Computed values

compound & space group & system & method & remark & result \\
\hline
an In vacancy with added H near the interface of amorphous HfO2 on amorphous In3GaZn2O8 & - & 3.2 Å into the amorphous In3GaZn2O8 from interface 1 & HISS & one site in one model; includes a wider rearrangement of the stack; not checked against measurements & binding energy (positive if bound) relative to a free H atom (charge +1 before and after) 4.55 eV; binding energy (positive if bound) relative to a free H atom (charge 0 before and after) 4.72 eV; binding energy (positive if bound) relative to a free H atom (Fermi level at mid-gap of amorphous In3GaZn2O8) 4.72 eV \\
dissociation of adsorbed CH$_{3}$CH$_{2}$CH$_{3}$ into adsorbed CH$_{3}$CH$_{2}$CH$_{2}$ and H on the Al/Co-terminated CoAl(110) surface & - & - & harmonic transition-state theory on RPBE//rev-vdW-DF2 & - & log10 of the backward rate constant in s⁻¹ (300 °C, per site at unit coverages) 5.8; log10 of the reaction probability per collision from the gas (300 °C) -12.1 \\
adsorbate-free Ru (0001) facet & - & surface Ru atom (bonded to H and 9 Ru; level with the adsorbate-free surface's top heavy atom; one of 2 alike) beside reacted SiH2(NEt2)2 (split into C8H20N2Si (on Ru) and 2 × H (on Ru)), at a coverage of 0.63/nm² & r2SCAN+rVV10 & other products may be lower & bond length Ru-H 1.97 Å; shortest bond length Ru-Ru 2.56 Å; longest bond length Ru-Ru 2.75 Å \\
gas-phase reaction [FeCl2]2 → 2 FeCl2 & - & - & r2SCAN-D4//PBE0-D3(BJ) & a ground state's spin is unsure & dissociation enthalpy at 298 K 155.0 kJ/mol \\
V-doped m-ZrO$_{2}$ (space group P21/c), 12.5% V and 3.12% charge-compensating vacancies on the cation sites & - & zero stress, one Zr$_{27}$V$_{4}$O$_{64}$ special quasirandom structure (SQS) & HSE & not checked against measurements & mean optical permittivity 4.63 \\
zinc-blende InAs & F-43m & Te on As's site, charge +1 & r²SCAN & - & distance from Te to In (the 4 nearest In) 2.90 Å \\
second intermediate in the aqueous cleavage of the Si-O bond of SiF3-OSiF3 (a cluster model of SiO2) by acid hydrolysis with H3O⁺ & - & 3 further explicit waters, etchant at 1 mol/L, associative path; at this point: adduct & B3LYP-D4/C-PCM & - & Si-O distance (bond to the leaving group) 1.670 Å \\
pair of neutral F and Cu atoms in vacuum & - & vs. E$_{cm}$, classical scattering on the repulsive part of V(r), lowest state found & scalar-relativistic Hartree-Fock & not checked against measurements & momentum-transfer cross section (at 100 eV) 2.34 Å²; momentum-transfer cross section (at 300 eV) 1.33 Å²; momentum-transfer cross section (at 1000 eV) 0.644 Å²; momentum-transfer cross section (at 3000 eV) 0.297 Å² \\